compound  symmetry  system  functional  remark  adsorption height of N relative to the highest film atom [Å]  shortest N–Al adsorbate–substrate distance [Å]  shortest N–Rh adsorbate–substrate distance [Å]
RhAl  Pm-3m  free-standing 1.05 nm thick (110) film, 5 atomic layers, with 8 N atoms/nm² adsorbed in an ordered layer on the top face  r²SCAN  magnetic here, unlike the bulk, perhaps spuriously; the adsorbed layer is unstable against desorbing as molecules  0.75  1.81  1.98